Calculated properties

Within PBE0-D3(BJ), gaseous InMe2(hmds) (hmds: bis(trimethylsilyl)amido) is found to have a r(In-C) between the central atom and the ligand of 2.150 Å, a r(In-N) between the central atom and the ligand of 2.087 Å, an IAO atomic charge at the In centre of 1.04 e and an atoms-in-molecules (AIM) charge of the central In atom of 1.37 e.